Relaxed structures from a DFT study of F at the Σ13 (431)[-111] symmetric tilt grain boundary in fcc Cu

They can include metastable forms and reference structures, such as a clean host or a free molecule. Learned potentials proposed many of the starting structures, and made any amorphous part.

A periodic cell (Cu203F), relaxed in r2SCAN with the first 30 atoms held:
204
Lattice="8.2576 5.2632 0 -2.0644 10.5264 0 0 0 24.3957" pbc="T T T"
Cu -0.011 1.46 0
Cu 4.099 2.841 0
Cu 1.796 4.2 0
Cu 4.048 5.269 0
Cu 2.053 6.723 0
Cu -0.03 8.105 0
Cu 6.164 8.105 0
Cu 3.86 9.463 0
Cu -0.081 10.531 0
Cu 6.112 10.532 0
Cu 4.118 11.986 0
Cu 5.925 14.727 0
Cu 0.014 5.767 1.167
Cu 6.208 5.767 1.167
Cu 2.079 11.029 1.167
Cu 2.089 2.034 1.319
Cu 4.154 7.297 1.319
Cu 6.218 12.56 1.319
Cu -0.046 3.351 1.593
Cu 2.018 8.614 1.593
Cu 4.084 13.877 1.593
Cu -0.046 3.351 22.803
Cu 2.018 8.614 22.803
Cu 4.084 13.877 22.803
Cu 2.089 2.034 23.076
Cu 4.154 7.297 23.076
Cu 6.218 12.56 23.076
Cu 0.014 5.767 23.229
Cu 6.208 5.767 23.229
Cu 2.079 11.029 23.229
Cu 4.129 4.702 2.215
Cu 0.003 9.968 2.214
Cu 6.192 9.963 2.21
Cu 0.05 0.901 2.392
Cu 2.114 6.163 2.39
Cu 4.178 11.427 2.391
Cu 0.01 7.601 2.75
Cu 6.204 7.598 2.754
Cu 2.075 12.863 2.756
Cu 2.03 3.754 3.073
Cu 4.093 9.021 3.069
Cu 6.159 14.283 3.07
Cu 0.013 5.145 3.509
Cu 6.21 5.147 3.514
Cu 2.081 10.416 3.517
Cu 2.083 1.337 3.806
Cu 4.145 6.6 3.804
Cu 6.209 11.861 3.799
Cu -0.001 2.726 4.138
Cu 2.062 7.997 4.125
Cu 4.128 13.255 4.136
Cu 4.115 4.134 4.573
Cu -0.015 9.398 4.567
Cu 6.178 9.395 4.561
Cu 0.012 0.302 4.864
Cu 2.071 5.567 4.858
Cu 4.138 10.832 4.864
Cu 0.004 6.982 5.201
Cu 6.201 6.981 5.214
Cu 2.076 12.252 5.221
Cu 2.056 3.133 5.574
Cu 4.118 8.403 5.566
Cu 6.18 13.655 5.567
Cu -0.004 4.535 5.927
Cu 6.189 4.535 5.937
Cu 2.058 9.81 5.939
Cu 4.123 5.979 6.261
Cu 0.001 11.242 6.266
Cu 6.187 11.237 6.257
Cu 0.008 2.115 6.628
Cu 2.063 7.397 6.593
Cu 4.137 12.648 6.634
Cu 4.123 3.535 7.008
Cu -0.018 8.793 6.984
Cu 6.179 8.795 6.98
Cu 2.054 4.95 7.327
Cu 4.106 10.217 7.34
Cu 6.174 15.467 7.331
Cu -0.005 6.378 7.609
Cu 6.195 6.376 7.632
Cu 2.076 11.655 7.642
Cu 4.114 7.788 8.046
Cu 2.078 2.526 8.065
Cu 6.188 13.047 8.063
Cu -0.024 3.912 8.38
Cu 2.029 9.195 8.405
Cu 4.105 14.439 8.414
Cu 4.121 5.361 8.696
Cu -0.027 10.624 8.681
Cu 6.161 10.626 8.68
Cu 2.064 6.783 9.031
Cu 0.032 1.491 9.108
Cu 4.16 12.026 9.148
Cu -0.02 8.168 9.449
Cu 6.17 8.172 9.43
Cu 4.125 2.976 9.516
Cu 2.022 4.34 9.776
Cu 4.038 9.607 9.82
Cu 6.139 14.872 9.816
Cu 0 5.799 9.957
Cu 6.203 5.806 9.981
Cu 2.053 11.115 9.987
Cu 4.192 7.184 10.531
Cu 2.106 1.906 10.567
Cu 6.25 12.413 10.617
Cu -0.042 3.228 10.847
Cu 2.021 8.416 10.906
Cu 4.095 13.756 10.901
Cu -0.003 10.005 11.026
Cu 6.132 9.996 11.022
F 3.348 5.476 11.351
Cu 0.32 1.083 12.175
Cu 1.987 3.705 12.21
Cu -0.034 5.24 12.172
Cu 6.393 5.247 12.181
Cu 0.024 7.68 12.237
Cu 6.212 7.658 12.198
Cu 4.128 9.027 12.215
Cu 2.157 10.478 12.176
Cu 4.387 11.569 12.181
Cu 2.073 12.892 12.188
Cu 6.235 14.304 12.2
Cu 2.052 6.27 12.865
Cu 4.171 4.724 13.205
Cu -0.019 10.032 13.365
Cu 6.141 10.009 13.371
Cu -0.05 3.229 13.534
Cu 4.104 13.746 13.487
Cu 2.042 8.569 13.591
Cu 2.1 1.906 13.829
Cu 6.226 12.423 13.8
Cu 4.179 7.197 13.869
Cu 0.008 5.816 14.401
Cu 6.181 5.825 14.379
Cu 2.066 11.092 14.396
Cu 2.044 4.358 14.581
Cu 4.079 9.64 14.618
Cu 6.137 14.883 14.587
Cu 4.124 2.948 14.9
Cu -0.028 8.192 14.965
Cu 6.189 8.191 14.973
Cu 0.027 1.497 15.276
Cu 2.086 6.791 15.326
Cu 4.161 12.042 15.274
Cu 4.109 5.371 15.649
Cu -0.017 10.639 15.713
Cu 6.186 10.642 15.717
Cu -0.007 3.926 16.009
Cu 2.043 9.211 16.038
Cu 4.113 14.456 15.994
Cu 2.07 2.536 16.335
Cu 6.188 13.058 16.343
Cu 4.128 7.805 16.366
Cu 6.199 6.381 16.75
Cu 2.079 11.671 16.749
Cu 0.007 6.386 16.77
Cu 2.056 4.957 17.064
Cu 4.122 10.231 17.076
Cu 6.18 15.48 17.063
Cu 4.121 3.552 17.389
Cu -0.015 8.803 17.418
Cu 6.186 8.804 17.419
Cu 0.009 2.124 17.769
Cu 2.069 7.396 17.788
Cu 4.138 12.661 17.77
Cu 4.129 5.98 18.113
Cu 0.005 11.247 18.131
Cu 6.197 11.248 18.142
Cu 0 4.544 18.465
Cu 6.191 4.547 18.458
Cu 2.063 9.822 18.469
Cu 2.059 3.139 18.823
Cu 4.119 8.405 18.839
Cu 6.184 13.665 18.833
Cu 0.011 6.988 19.19
Cu 6.203 6.985 19.177
Cu 2.077 12.258 19.176
Cu 0.013 0.308 19.531
Cu 2.079 5.572 19.534
Cu 4.143 10.84 19.539
Cu 4.119 4.141 19.824
Cu -0.011 9.403 19.834
Cu 6.182 9.401 19.834
Cu 0.001 2.731 20.258
Cu 2.065 7.999 20.265
Cu 4.13 13.261 20.261
Cu 2.084 1.339 20.588
Cu 4.148 6.6 20.585
Cu 6.213 11.866 20.597
Cu 0.018 5.15 20.883
Cu 6.212 5.152 20.881
Cu 2.083 10.42 20.883
Cu 2.032 3.759 21.323
Cu 4.095 9.024 21.331
Cu 6.16 14.287 21.327
Cu 0.011 7.602 21.646
Cu 6.204 7.6 21.641
Cu 2.076 12.866 21.64
Cu 0.051 0.902 22.004
Cu 2.116 6.165 22.005
Cu 4.18 11.429 22.007
Cu 4.132 4.703 22.181
Cu 0.002 9.968 22.183
Cu 6.195 9.965 22.184

A periodic cell (Cu203F), relaxed in r2SCAN with the first 30 atoms held:
204
Lattice="8.2576 5.2632 0 -2.0644 10.5264 0 0 0 24.3957" pbc="T T T"
Cu -0.011 1.46 0
Cu 4.099 2.841 0
Cu 1.796 4.2 0
Cu 4.048 5.269 0
Cu 2.053 6.723 0
Cu -0.03 8.105 0
Cu 6.164 8.105 0
Cu 3.86 9.463 0
Cu -0.081 10.531 0
Cu 6.112 10.532 0
Cu 4.118 11.986 0
Cu 5.925 14.727 0
Cu 0.014 5.767 1.167
Cu 6.208 5.767 1.167
Cu 2.079 11.029 1.167
Cu 2.089 2.034 1.319
Cu 4.154 7.297 1.319
Cu 6.218 12.56 1.319
Cu -0.046 3.351 1.593
Cu 2.018 8.614 1.593
Cu 4.084 13.877 1.593
Cu -0.046 3.351 22.803
Cu 2.018 8.614 22.803
Cu 4.084 13.877 22.803
Cu 2.089 2.034 23.076
Cu 4.154 7.297 23.076
Cu 6.218 12.56 23.076
Cu 0.014 5.767 23.229
Cu 6.208 5.767 23.229
Cu 2.079 11.029 23.229
Cu 4.125 4.698 2.208
Cu -0.004 9.959 2.209
Cu 6.191 9.96 2.21
Cu 0.047 0.896 2.386
Cu 2.112 6.163 2.391
Cu 4.176 11.421 2.387
Cu 6.201 7.596 2.748
Cu 2.072 12.861 2.748
Cu 0.009 7.596 2.751
Cu 2.025 3.757 3.061
Cu 4.09 9.015 3.071
Cu 6.154 14.279 3.066
Cu 0.01 5.142 3.509
Cu 6.202 5.143 3.508
Cu 2.074 10.407 3.511
Cu 2.076 1.333 3.795
Cu 4.14 6.595 3.8
Cu 6.205 11.856 3.797
Cu -0.009 2.724 4.13
Cu 2.058 7.988 4.136
Cu 4.121 13.249 4.127
Cu 4.105 4.13 4.558
Cu -0.02 9.391 4.56
Cu 6.169 9.387 4.56
Cu 0 0.296 4.85
Cu 2.067 5.566 4.861
Cu 4.131 10.823 4.858
Cu 0.002 6.974 5.205
Cu 6.192 6.977 5.203
Cu 2.065 12.243 5.205
Cu 2.042 3.136 5.547
Cu 4.108 8.389 5.569
Cu 6.171 13.648 5.558
Cu -0.018 4.535 5.929
Cu 6.174 4.528 5.92
Cu 2.05 9.798 5.933
Cu -0.011 11.239 6.242
Cu 4.114 5.971 6.258
Cu 6.184 11.226 6.252
Cu -0.003 2.116 6.608
Cu 2.062 7.38 6.631
Cu 4.122 12.634 6.613
Cu 4.097 3.528 6.976
Cu -0.026 8.773 6.97
Cu 6.168 8.79 6.983
Cu 2.029 4.947 7.328
Cu 4.101 10.207 7.328
Cu 6.161 15.454 7.31
Cu -0.004 6.379 7.631
Cu 6.181 6.372 7.61
Cu 2.054 11.65 7.633
Cu 2.052 2.523 8.03
Cu 6.174 13.019 8.04
Cu 4.115 7.783 8.065
Cu -0.028 3.905 8.389
Cu 2.032 9.184 8.389
Cu 4.076 14.42 8.368
Cu -0.023 10.601 8.625
Cu 4.077 5.359 8.675
Cu 6.152 10.62 8.683
Cu -0.001 1.475 9.033
Cu 2.082 6.776 9.136
Cu 4.132 12.02 9.12
Cu 6.177 8.161 9.448
Cu 4.063 2.905 9.451
Cu -0.036 8.188 9.463
Cu 1.996 4.361 9.796
Cu 4.067 9.615 9.805
Cu 6.105 14.814 9.752
Cu 6.158 5.778 9.936
Cu -0.022 5.802 9.972
Cu 2.023 11.086 9.975
Cu 4.182 7.166 10.617
Cu 6.214 12.415 10.616
Cu -0.041 3.275 10.887
Cu 2.024 8.52 10.871
Cu 4.071 13.738 10.876
F 1.021 1.474 11.013
Cu 4.074 4.732 11.022
Cu 6.169 9.997 11.036
Cu -0.03 10.08 11.009
Cu 2.084 3.823 12.212
Cu 0.075 5.298 12.195
Cu 6.19 5.266 12.156
Cu 2.328 6.345 12.163
Cu 0.02 7.728 12.178
Cu 4.142 9.062 12.202
Cu 2.166 10.525 12.189
Cu 6.18 14.342 12.176
Cu 6.223 7.701 12.269
Cu 4.401 11.598 12.253
Cu 2.11 12.953 12.269
Cu 0.068 0.972 12.867
Cu 4.102 4.766 13.369
Cu 0.032 10.023 13.375
Cu 6.177 10.049 13.372
Cu 2.048 8.489 13.517
Cu 4.13 13.792 13.537
Cu -0.006 3.331 13.583
Cu 4.169 7.175 13.806
Cu 6.264 12.458 13.792
Cu 2.146 1.962 13.897
Cu 0.015 5.84 14.421
Cu 6.223 5.835 14.389
Cu 2.088 11.111 14.399
Cu 2.034 4.383 14.624
Cu 4.086 9.633 14.592
Cu 6.182 14.888 14.61
Cu 4.154 2.951 14.982
Cu 0.009 8.196 14.971
Cu 6.185 8.205 14.965
Cu 0.045 1.54 15.321
Cu 2.111 6.784 15.291
Cu 4.188 12.045 15.268
Cu 4.141 5.394 15.716
Cu 6.193 10.649 15.721
Cu 0.004 10.657 15.726
Cu -0.004 3.953 16.044
Cu 2.06 9.207 16.003
Cu 4.137 14.471 16.016
Cu 4.14 7.809 16.346
Cu 6.209 13.069 16.345
Cu 2.084 2.557 16.386
Cu 0.026 6.401 16.778
Cu 6.217 6.398 16.767
Cu 2.094 11.666 16.763
Cu 2.074 4.977 17.083
Cu 4.131 10.232 17.066
Cu 6.198 15.493 17.082
Cu 4.137 3.557 17.426
Cu 0.002 8.816 17.419
Cu 6.193 8.811 17.422
Cu 0.019 2.138 17.791
Cu 2.087 7.408 17.779
Cu 4.153 12.663 17.773
Cu 4.147 5.997 18.142
Cu 0.016 11.258 18.143
Cu 6.208 11.254 18.14
Cu 0.01 4.557 18.48
Cu 6.205 4.554 18.471
Cu 2.075 9.821 18.464
Cu 4.13 8.412 18.835
Cu 6.195 13.67 18.837
Cu 2.067 3.152 18.851
Cu 0.022 6.998 19.191
Cu 6.215 6.995 19.191
Cu 2.087 12.261 19.186
Cu 0.024 0.314 19.543
Cu 2.089 5.584 19.541
Cu 4.152 10.843 19.535
Cu 4.127 4.148 19.839
Cu -0.002 9.41 19.835
Cu 6.191 9.408 19.836
Cu 0.009 2.738 20.272
Cu 2.072 8.005 20.265
Cu 4.137 13.263 20.265
Cu 2.091 1.347 20.596
Cu 4.155 6.611 20.596
Cu 6.22 11.87 20.595
Cu 0.025 5.159 20.888
Cu 6.218 5.157 20.885
Cu 2.09 10.423 20.883
Cu 2.036 3.768 21.34
Cu 4.1 9.029 21.33
Cu 6.165 14.29 21.332
Cu 0.015 7.607 21.647
Cu 6.207 7.606 21.647
Cu 2.08 12.871 21.648
Cu 0.054 0.903 22.01
Cu 2.119 6.171 22.008
Cu 4.183 11.432 22.006
Cu 4.136 4.712 22.184
Cu 0.009 9.973 22.182
Cu 6.199 9.972 22.184

A periodic cell (Cu203F), relaxed in r2SCAN with the first 30 atoms held:
204
Lattice="8.2576 5.2632 0 -2.0644 10.5264 0 0 0 24.3957" pbc="T T T"
Cu -0.011 1.46 0
Cu 4.099 2.841 0
Cu 1.796 4.2 0
Cu 4.048 5.269 0
Cu 2.053 6.723 0
Cu -0.03 8.105 0
Cu 6.164 8.105 0
Cu 3.86 9.463 0
Cu -0.081 10.531 0
Cu 6.112 10.532 0
Cu 4.118 11.986 0
Cu 5.925 14.727 0
Cu 0.014 5.767 1.167
Cu 6.208 5.767 1.167
Cu 2.079 11.029 1.167
Cu 2.089 2.034 1.319
Cu 4.154 7.297 1.319
Cu 6.218 12.56 1.319
Cu -0.046 3.351 1.593
Cu 2.018 8.614 1.593
Cu 4.084 13.877 1.593
Cu -0.046 3.351 22.803
Cu 2.018 8.614 22.803
Cu 4.084 13.877 22.803
Cu 2.089 2.034 23.076
Cu 4.154 7.297 23.076
Cu 6.218 12.56 23.076
Cu 0.014 5.767 23.229
Cu 6.208 5.767 23.229
Cu 2.079 11.029 23.229
Cu 4.131 4.704 2.21
Cu 0.001 9.966 2.211
Cu 6.196 9.968 2.213
Cu 0.05 0.903 2.39
Cu 2.116 6.164 2.39
Cu 4.179 11.428 2.39
Cu 0.012 7.601 2.75
Cu 2.076 12.865 2.748
Cu 6.205 7.603 2.751
Cu 2.031 3.76 3.067
Cu 4.095 9.022 3.067
Cu 6.161 14.285 3.07
Cu 0.018 5.152 3.513
Cu 6.211 5.152 3.512
Cu 2.081 10.412 3.51
Cu 2.083 1.339 3.798
Cu 4.149 6.602 3.797
Cu 6.214 11.867 3.803
Cu 0.002 2.733 4.133
Cu 2.066 7.994 4.13
Cu 4.131 13.261 4.126
Cu 4.117 4.135 4.557
Cu -0.011 9.399 4.561
Cu 6.184 9.402 4.564
Cu 0.013 0.308 4.858
Cu 2.079 5.57 4.859
Cu 4.143 10.833 4.855
Cu 0.014 6.988 5.21
Cu 6.206 6.988 5.207
Cu 2.074 12.251 5.2
Cu 2.056 3.139 5.564
Cu 4.123 8.397 5.559
Cu 6.187 13.666 5.566
Cu 0 4.546 5.933
Cu 6.192 4.547 5.928
Cu 2.063 9.804 5.925
Cu 4.135 5.979 6.252
Cu 0 11.244 6.251
Cu 6.198 11.247 6.262
Cu 0.009 2.127 6.619
Cu 2.076 7.386 6.62
Cu 4.139 12.656 6.599
Cu 4.121 3.541 6.976
Cu -0.01 8.802 6.982
Cu 6.186 8.802 6.981
Cu 2.056 4.96 7.329
Cu 4.121 10.211 7.314
Cu 6.18 15.484 7.327
Cu 0.016 6.392 7.633
Cu 6.207 6.387 7.629
Cu 2.073 11.652 7.609
Cu 2.064 2.533 8.043
Cu 4.129 7.786 8.039
Cu 6.199 13.061 8.057
Cu -0.016 3.927 8.386
Cu 2.05 9.178 8.374
Cu 4.119 14.453 8.379
Cu 4.115 5.376 8.676
Cu -0.029 10.638 8.67
Cu 6.175 10.639 8.688
Cu 0.032 1.512 9.117
Cu 2.104 6.775 9.137
Cu 4.155 12.025 9.058
Cu 4.121 2.92 9.431
Cu 6.18 8.179 9.433
Cu 0.009 8.197 9.451
Cu 2.022 4.363 9.791
Cu 4.084 9.615 9.785
Cu 6.177 14.898 9.814
Cu 2.042 11.062 9.942
Cu 0.01 5.817 9.982
Cu 6.2 5.814 9.989
Cu 2.105 1.928 10.575
Cu 4.178 7.173 10.582
Cu 6.272 12.437 10.574
Cu 4.152 13.79 10.797
Cu -0.024 3.239 10.868
Cu 2.067 8.535 10.886
Cu 4.118 4.765 11.029
Cu 6.188 10 11.023
Cu 0.045 10.054 11.04
Cu 0.283 1.073 12.18
Cu 2.028 3.841 12.198
Cu 6.294 5.23 12.201
Cu 0.033 5.277 12.203
Cu 2.318 6.343 12.17
Cu 0.035 7.695 12.188
Cu 6.242 7.662 12.189
Cu 4.189 9.024 12.196
Cu 2.298 10.572 12.202
F 3.851 12.122 12.201
Cu 1.943 13.022 12.192
Cu 6.254 14.351 12.199
Cu 4.111 4.759 13.369
Cu 0.042 10.045 13.36
Cu 6.185 9.992 13.375
Cu -0.028 3.227 13.522
Cu 2.063 8.522 13.502
Cu 4.149 13.79 13.601
Cu 2.1 1.92 13.812
Cu 4.172 7.165 13.802
Cu 6.274 12.432 13.814
Cu 0.002 5.809 14.422
Cu 6.194 5.808 14.412
Cu 2.036 11.057 14.458
Cu 2.014 4.353 14.605
Cu 4.077 9.608 14.605
Cu 6.173 14.891 14.583
Cu 0.008 8.19 14.945
Cu 4.116 2.915 14.964
Cu 6.175 8.171 14.961
Cu 0.028 1.506 15.278
Cu 2.1 6.767 15.256
Cu 4.152 12.02 15.334
Cu 4.109 5.369 15.72
Cu -0.034 10.632 15.727
Cu 6.167 10.632 15.708
Cu -0.023 3.92 16.012
Cu 2.045 9.171 16.02
Cu 4.114 14.447 16.02
Cu 6.196 13.056 16.335
Cu 2.06 2.526 16.351
Cu 4.124 7.78 16.353
Cu 0.012 6.385 16.765
Cu 6.203 6.382 16.768
Cu 2.07 11.648 16.786
Cu 2.051 4.953 17.067
Cu 4.114 10.206 17.08
Cu 6.175 15.478 17.071
Cu 4.117 3.538 17.421
Cu -0.014 8.797 17.415
Cu 6.181 8.798 17.416
Cu 0.007 2.122 17.776
Cu 2.073 7.381 17.774
Cu 4.138 12.652 17.795
Cu 4.131 5.975 18.143
Cu -0.001 11.24 18.145
Cu 6.195 11.243 18.132
Cu -0.004 4.541 18.465
Cu 6.189 4.542 18.47
Cu 2.059 9.8 18.471
Cu 2.054 3.134 18.833
Cu 4.119 8.393 18.835
Cu 6.184 13.661 18.83
Cu 0.012 6.983 19.186
Cu 6.204 6.985 19.187
Cu 2.073 12.247 19.193
Cu 0.012 0.305 19.538
Cu 2.077 5.567 19.536
Cu 4.141 10.83 19.54
Cu 4.115 4.133 19.84
Cu -0.014 9.395 19.836
Cu 6.181 9.399 19.834
Cu 0.001 2.729 20.264
Cu 2.065 7.99 20.265
Cu 4.13 13.256 20.271
Cu 2.082 1.336 20.598
Cu 4.147 6.598 20.598
Cu 6.213 11.863 20.592
Cu 0.018 5.149 20.883
Cu 6.21 5.15 20.884
Cu 2.08 10.41 20.886
Cu 2.03 3.757 21.328
Cu 4.095 9.02 21.328
Cu 6.159 14.284 21.327
Cu 0.011 7.598 21.645
Cu 6.205 7.599 21.643
Cu 2.076 12.862 21.646
Cu 0.05 0.9 22.008
Cu 2.115 6.161 22.008
Cu 4.18 11.425 22.008
Cu 4.13 4.7 22.187
Cu 0 9.964 22.185
Cu 6.196 9.965 22.184

A periodic cell (Cu203F), relaxed in r2SCAN with the first 30 atoms held:
204
Lattice="8.2576 5.2632 0 -2.0644 10.5264 0 0 0 24.3957" pbc="T T T"
Cu -0.011 1.46 0
Cu 4.099 2.841 0
Cu 1.796 4.2 0
Cu 4.048 5.269 0
Cu 2.053 6.723 0
Cu -0.03 8.105 0
Cu 6.164 8.105 0
Cu 3.86 9.463 0
Cu -0.081 10.531 0
Cu 6.112 10.532 0
Cu 4.118 11.986 0
Cu 5.925 14.727 0
Cu 0.014 5.767 1.167
Cu 6.208 5.767 1.167
Cu 2.079 11.029 1.167
Cu 2.089 2.034 1.319
Cu 4.154 7.297 1.319
Cu 6.218 12.56 1.319
Cu -0.046 3.351 1.593
Cu 2.018 8.614 1.593
Cu 4.084 13.877 1.593
Cu -0.046 3.351 22.803
Cu 2.018 8.614 22.803
Cu 4.084 13.877 22.803
Cu 2.089 2.034 23.076
Cu 4.154 7.297 23.076
Cu 6.218 12.56 23.076
Cu 0.014 5.767 23.229
Cu 6.208 5.767 23.229
Cu 2.079 11.029 23.229
Cu 4.115 4.671 2.203
Cu -0.013 9.933 2.206
Cu 6.18 9.937 2.205
Cu 0.044 0.873 2.383
Cu 2.109 6.138 2.385
Cu 4.175 11.401 2.385
Cu 0.009 7.576 2.759
Cu 6.197 7.576 2.751
Cu 2.071 12.838 2.755
Cu 2.019 3.73 3.08
Cu 4.082 8.989 3.081
Cu 6.152 14.253 3.083
Cu 0.001 5.115 3.508
Cu 6.195 5.111 3.504
Cu 2.065 10.373 3.508
Cu 4.132 6.56 3.797
Cu 0.003 11.824 3.791
Cu 6.199 11.823 3.801
Cu -0.016 2.689 4.123
Cu 2.053 7.948 4.139
Cu 4.118 13.212 4.133
Cu 4.093 4.089 4.558
Cu 6.158 9.348 4.559
Cu -0.023 9.354 4.569
Cu -0.004 0.256 4.859
Cu 2.054 5.521 4.868
Cu 4.118 10.779 4.861
Cu -0.007 6.938 5.208
Cu 6.181 6.934 5.195
Cu 2.053 12.195 5.199
Cu 2.031 3.075 5.563
Cu 4.097 8.337 5.578
Cu 6.175 13.605 5.572
Cu -0.034 4.481 5.923
Cu 6.157 4.477 5.915
Cu 2.032 9.737 5.94
Cu 4.099 5.914 6.261
Cu -0.016 11.167 6.266
Cu 6.169 11.173 6.256
Cu -0.014 2.049 6.6
Cu 2.048 7.315 6.638
Cu 4.132 12.584 6.61
Cu 4.091 3.465 6.984
Cu 6.148 8.727 6.986
Cu -0.043 8.758 7.015
Cu 2.008 4.878 7.343
Cu 4.082 10.142 7.336
Cu 6.146 15.398 7.316
Cu -0.015 6.317 7.606
Cu 6.163 6.31 7.596
Cu 2.081 11.59 7.587
Cu 2.064 2.451 8.002
Cu 4.106 7.695 8.08
Cu 6.174 12.968 8.053
Cu -0.048 3.811 8.37
Cu 2.001 9.075 8.38
Cu 4.066 14.354 8.365
Cu 4.048 5.28 8.682
Cu 6.133 10.56 8.676
Cu -0.134 1.445 9.074
Cu 2.08 6.671 9.181
Cu 4.143 11.966 9.151
Cu -0.035 8.031 9.441
F -0.328 11.255 9.4
Cu 4.089 2.827 9.485
Cu 6.147 8.108 9.484
Cu 1.978 4.185 9.804
Cu 4.047 9.521 9.777
Cu 6.042 14.713 9.772
Cu -0.041 5.657 9.911
Cu 6.1 5.705 9.916
Cu 2.042 10.957 9.87
Cu 4.157 7.121 10.722
Cu 6.244 12.375 10.717
Cu 2.023 8.47 10.896
Cu 4.068 13.7 10.936
Cu -0.031 3.151 10.954
Cu 4.045 4.704 11.035
Cu -0.048 9.857 10.966
Cu 6.12 9.971 11.027
Cu 2.216 1.812 11.23
Cu -0.003 5.348 12.147
Cu 6.197 5.317 12.142
Cu 2.08 10.639 12.113
Cu 4.095 9.14 12.202
Cu 6.172 14.403 12.192
Cu 2.034 3.967 12.251
Cu 6.196 7.749 12.305
Cu 0.022 7.76 12.298
Cu 2.265 6.418 12.446
Cu 2.146 13.068 12.415
Cu 4.342 11.64 12.473
Cu 0.106 1.098 12.645
Cu -0.015 10.158 13.312
Cu 4.116 4.891 13.386
Cu 6.171 10.117 13.368
Cu 2.047 8.656 13.544
Cu -0.021 3.389 13.573
Cu 4.149 13.903 13.585
Cu 2.122 2.039 13.842
Cu 4.183 7.291 13.845
Cu 6.267 12.535 13.83
Cu 0.042 5.917 14.379
Cu 6.236 5.92 14.378
Cu 2.106 11.182 14.368
Cu 2.048 4.466 14.644
Cu 4.104 9.721 14.607
Cu 6.186 14.986 14.604
Cu 0.012 8.297 14.947
Cu 4.146 3.028 14.989
Cu 6.198 8.281 14.979
Cu 0.055 1.605 15.295
Cu 2.12 6.873 15.273
Cu 4.189 12.121 15.279
Cu 4.149 5.472 15.733
Cu 0.02 10.727 15.698
Cu 6.21 10.723 15.718
Cu 0.005 4.021 16.027
Cu 6.206 4.023 16.026
Cu 2.07 9.286 16.012
Cu 6.215 13.142 16.348
Cu 2.085 2.613 16.363
Cu 4.146 7.882 16.361
Cu 0.035 6.468 16.752
Cu 6.229 6.464 16.764
Cu 2.099 11.726 16.754
Cu 2.079 5.04 17.084
Cu 4.143 10.297 17.073
Cu 6.212 15.561 17.072
Cu 4.138 3.612 17.426
Cu 0.01 8.875 17.41
Cu 6.202 8.874 17.424
Cu 0.027 2.195 17.783
Cu 2.091 7.461 17.774
Cu 4.155 12.72 17.774
Cu 4.154 6.049 18.149
Cu 0.024 11.307 18.133
Cu 6.217 11.311 18.138
Cu 0.017 4.611 18.467
Cu 6.212 4.608 18.468
Cu 2.081 9.871 18.463
Cu 2.07 3.196 18.841
Cu 4.135 8.461 18.842
Cu 6.199 13.722 18.834
Cu 0.028 7.042 19.181
Cu 6.221 7.042 19.189
Cu 2.09 12.303 19.184
Cu 0.03 0.357 19.537
Cu 2.094 5.623 19.541
Cu 4.158 10.885 19.536
Cu 4.131 4.184 19.837
Cu 0.003 9.447 19.83
Cu 6.196 9.449 19.835
Cu 0.01 2.776 20.267
Cu 2.075 8.04 20.264
Cu 4.139 13.301 20.264
Cu 2.094 1.379 20.589
Cu 4.159 6.643 20.596
Cu 6.223 11.906 20.591
Cu 0.031 5.191 20.88
Cu 6.224 5.189 20.881
Cu 2.095 10.452 20.879
Cu 2.038 3.791 21.342
Cu 4.103 9.054 21.342
Cu 6.167 14.316 21.339
Cu 0.015 7.627 21.65
Cu 6.208 7.628 21.653
Cu 2.079 12.89 21.651
Cu 0.055 0.926 22.002
Cu 2.119 6.191 22.002
Cu 4.183 11.454 22.002
Cu 4.143 4.733 22.179
Cu 0.015 9.997 22.176
Cu 6.209 9.998 22.177
